Formula & Symmetry & Method & Result \\
\hline
HfZr3Pd2 & P4mm & PET-OMAD-S (machine-learned potential) & elastic constant C44 69.68 GPa; Voigt-Reuss-Hill Poisson ratio ν_VRH 0.363; longitudinal wave velocity of the polycrystalline aggregate 4.272 km/s; vt (polycrystal) 1.983 km/s; Debye characteristic temperature from elastic data 247.9 K \\
Nb3Co4Cu & I4/mmm & MACE-MPA-0 (machine-learned potential) & elastic constant C44 97.83 GPa; Voigt-Reuss-Hill Poisson ratio ν_VRH 0.367; longitudinal wave velocity of the polycrystalline aggregate 5.531 km/s; vt (polycrystal) 2.537 km/s; Debye characteristic temperature from elastic data 357.5 K \\
Cd3MgS2Te2 & R3m & PBEsol & elastic constant C44 12.29 GPa; Voigt-Reuss-Hill Poisson ratio ν_VRH 0.360; longitudinal wave velocity of the polycrystalline aggregate 3.683 km/s; vt (polycrystal) 1.720 km/s; Debye characteristic temperature from elastic data 188.1 K \\
LaZr2Ga2 & I4/mmm & PET-OMat-S (machine-learned potential) & elastic constant C44 41.73 GPa; Voigt-Reuss-Hill Poisson ratio ν_VRH 0.339; longitudinal wave velocity of the polycrystalline aggregate 4.038 km/s; vt (polycrystal) 1.993 km/s; Debye characteristic temperature from elastic data 231.5 K \\
Na2MgH4 & I4/mmm & PET-OMat-S+D3(BJ) (machine-learned potential) & elastic constant C44 23.53 GPa; Voigt-Reuss-Hill Poisson ratio ν_VRH 0.208; longitudinal wave velocity of the polycrystalline aggregate 6.625 km/s; vt (polycrystal) 4.024 km/s; Debye characteristic temperature from elastic data 580.8 K \\
Cs3RbTe2 & P-4m2 & PET-OMat-S (machine-learned potential) & elastic constant C44 3.40 GPa; Voigt-Reuss-Hill Poisson ratio ν_VRH 0.318; longitudinal wave velocity of the polycrystalline aggregate 2.118 km/s; vt (polycrystal) 1.095 km/s; Debye characteristic temperature from elastic data 93.72 K \\
Nb2MoRu4Ag & P4/mmm & MACE-MPA-0 (machine-learned potential) & elastic constant C44 96.62 GPa; Voigt-Reuss-Hill Poisson ratio ν_VRH 0.366; longitudinal wave velocity of the polycrystalline aggregate 5.650 km/s; vt (polycrystal) 2.596 km/s; Debye characteristic temperature from elastic data 348.5 K \\
In2Ga3AsSb4 & R3m & PBEsol & elastic constant C44 23.60 GPa; Voigt-Reuss-Hill Poisson ratio ν_VRH 0.278; empirical-model Hv 3.907 GPa; longitudinal wave velocity of the polycrystalline aggregate 3.877 km/s; vt (polycrystal) 2.149 km/s; Debye characteristic temperature from elastic data 230.2 K \\
TaV3C2N2 & P3m1 & PET-OMAD-S (machine-learned potential) & elastic constant C44 224.3 GPa; Voigt-Reuss-Hill Poisson ratio ν_VRH 0.228; longitudinal wave velocity of the polycrystalline aggregate 8.206 km/s; vt (polycrystal) 4.874 km/s; Debye characteristic temperature from elastic data 764.3 K \\
AuCd2GaTe4 & I-42m & PBEsol & elastic constant C44 22.13 GPa; Voigt-Reuss-Hill Poisson ratio ν_VRH 0.343; longitudinal wave velocity of the polycrystalline aggregate 3.254 km/s; vt (polycrystal) 1.591 km/s; Debye characteristic temperature from elastic data 168.0 K \\
LaAuSb & P3m1 & PET-MAD-S 1.6 (machine-learned potential) & elastic constant C44 31.20 GPa; Voigt-Reuss-Hill Poisson ratio ν_VRH 0.309; longitudinal wave velocity of the polycrystalline aggregate 3.176 km/s; vt (polycrystal) 1.670 km/s; Debye characteristic temperature from elastic data 184.5 K \\
TiIn3 & I4/mmm & MACE-MPA-0 (machine-learned potential) & elastic constant C44 26.51 GPa; Voigt-Reuss-Hill Poisson ratio ν_VRH 0.317; longitudinal wave velocity of the polycrystalline aggregate 3.898 km/s; vt (polycrystal) 2.019 km/s; Debye characteristic temperature from elastic data 242.9 K \\
TiMoN & P4/nmm & PET-MAD-S 1.6 (machine-learned potential) & elastic constant C44 110.4 GPa; Voigt-Reuss-Hill Poisson ratio ν_VRH 0.271; longitudinal wave velocity of the polycrystalline aggregate 7.420 km/s; vt (polycrystal) 4.160 km/s; Debye characteristic temperature from elastic data 606.5 K \\
famatinite-type In3GaAs4 & I-42m & PBEsol & elastic constant C44 39.17 GPa; Voigt-Reuss-Hill Poisson ratio ν_VRH 0.283; empirical-model Hv 4.483 GPa; longitudinal wave velocity of the polycrystalline aggregate 4.211 km/s; vt (polycrystal) 2.315 km/s; Debye characteristic temperature from elastic data 256.9 K \\
SnHg4Se5 & I-4 & MACE-MPA-0 (machine-learned potential) & elastic constant C44 1.79 GPa; Voigt-Reuss-Hill Poisson ratio ν_VRH 0.466; longitudinal wave velocity of the polycrystalline aggregate 2.305 km/s; vt (polycrystal) 0.585 km/s; Debye characteristic temperature from elastic data 62.17 K \\
HIrSSe & R3m & vdW-DF2 & elastic constant C44 -1.88 GPa \\
FeRhF6 & R-3 & PET-OMat-S (machine-learned potential) & elastic constant C44 55.07 GPa; Voigt-Reuss-Hill Poisson ratio ν_VRH 0.132; longitudinal wave velocity of the polycrystalline aggregate 4.295 km/s; vt (polycrystal) 2.796 km/s; Debye characteristic temperature from elastic data 388.5 K \\
Zr2Sn & P63/mmc & PET-OMat-S (machine-learned potential) & elastic constant C44 42.90 GPa; Voigt-Reuss-Hill Poisson ratio ν_VRH 0.289; longitudinal wave velocity of the polycrystalline aggregate 4.733 km/s; vt (polycrystal) 2.580 km/s; Debye characteristic temperature from elastic data 304.2 K \\
YLuVAsO8 & I-4m2 & SevenNet-l3i5 (machine-learned potential) & elastic constant C44 50.35 GPa; highest Gamma-point phonon wavenumber of the calculated cell 866.0 cm-1; enthalpy of mixing ΔH_mix from the I-4m2 end members Y2VAsO8 and Lu2VAsO8 8.362 meV per atom; Voigt-Reuss-Hill Poisson ratio ν_VRH 0.325; longitudinal wave velocity of the polycrystalline aggregate 6.061 km/s; vt (polycrystal) 3.088 km/s \\
CdIn4P4Se & R3m & PET-OMAD-S (machine-learned potential) & elastic constant C44 23.61 GPa; Voigt-Reuss-Hill Poisson ratio ν_VRH 0.304; longitudinal wave velocity of the polycrystalline aggregate 4.446 km/s; vt (polycrystal) 2.358 km/s; Debye characteristic temperature from elastic data 265.2 K \\
Pd2AgCu3 & P4/mmm & PET-OMAD-S (machine-learned potential) & elastic constant C44 97.53 GPa; Voigt-Reuss-Hill Poisson ratio ν_VRH 0.390 \\
Nb4Au & I4/m & PET-OMAD-S (machine-learned potential) & elastic constant C44 54.53 GPa; Voigt-Reuss-Hill Poisson ratio ν_VRH 0.368; longitudinal wave velocity of the polycrystalline aggregate 4.606 km/s; vt (polycrystal) 2.106 km/s; Debye characteristic temperature from elastic data 272.9 K \\
Sr3W2O9 & R-3m & PET-MAD-S 1.6+D3(BJ) (machine-learned potential) & elastic constant C44 55.19 GPa; Voigt-Reuss-Hill Poisson ratio ν_VRH 0.272; longitudinal wave velocity of the polycrystalline aggregate 5.514 km/s; vt (polycrystal) 3.084 km/s; Debye characteristic temperature from elastic data 438.5 K \\
BaPbWO6 & P312 & CHGNet 0.3.0+D3(BJ) (machine-learned potential) & elastic constant C44 27.91 GPa; Voigt-Reuss-Hill Poisson ratio ν_VRH 0.333; longitudinal wave velocity of the polycrystalline aggregate 4.116 km/s; vt (polycrystal) 2.058 km/s; Debye characteristic temperature from elastic data 270.1 K \\